Computed values

- CsScO2 in P63/mmc: DFT (r2SCAN) bulk modulus 103 GPa
- NaMoS2 in P-1: hybrid DFT (HSE06) calculated smallest direct gap 1.46 eV
- MnFeGaS4 in I-4, no. 82: DFT (r2SCAN) highest magnetic moment on any atom 3.98 μB, J_s 0.00 T, energy change from FM to the most stable non-FM ordering -275 meV per magnetic atom
- ZnMn2O3 in I-4m2: DFT (r2SCAN) density 4.96 g/cm3, E_hull (compound itself excluded from the hull) 2 meV/atom, cohesive energy 4.55 eV per atom